Calculated properties

Within r2SCAN, AgScSe2 (space group P-42_1m) is found to have an effective mass of electrons of 1.18 m0. Within r2SCAN, BiSnSbO6 (space group P312) is found to have an effective mass of electrons of 0.46 m0. Within r2SCAN, AgHg2SbI2 (space group I-42d) is found to have an effective mass of electrons of 0.12 m0. Within r2SCAN, BaSn2O5 (space group Cmmm) is found to have an effective mass of electrons of 0.22 m0. Within r²SCAN+rVV10, InGa2AlSb4 (space group Pmn2_1) is found to have an effective mass of electrons of 0.13 m0. double perovskite Ba2YBiO6 (space group Fm-3m) was studied in r2SCAN, where its effective mass of electrons equals 0.52 m0. TaSbO4 (space group C2/c) was studied in r2SCAN, where its effective mass of electrons equals 0.56 m0. Cu2GaAlSe4 (space group I-4) was studied in r2SCAN, where its effective mass of electrons equals 0.14 m0. Within r²SCAN+rVV10, 2H-molybdenum(IV) telluride (space group P6_3/mmc) is found to have an effective mass of electrons of 0.56 m0. Cs2HgPdI6 (space group I4/mmm) was studied in r²SCAN+rVV10, where its effective mass of electrons equals 0.46 m0. Within r²SCAN+rVV10, Cu3GaTe2I2 (space group P-4m2) is found to have an effective mass of electrons of 0.17 m0. Mg5Sb2Te2 (space group R-3m) was studied in r2SCAN, where its effective mass of electrons equals 0.29 m0. NaNbS2 (space group P-6m2) was studied in r²SCAN+rVV10, where its effective mass of electrons equals 0.59 m0. HgAl2Se4 (space group Fd-3m) was studied in r2SCAN, where its effective mass of electrons equals 0.08 m0. Ag2CdGeSe4 (space group I-4) was studied in r²SCAN+rVV10, where its effective mass of electrons equals 0.09 m0. monoclinic indium(II) selenide (space group C2/m) was studied in r²SCAN+rVV10, where its effective mass of electrons equals 0.26 m0. Measurements on InSe (phase not stated) find an electron mass of 0.143 m_e.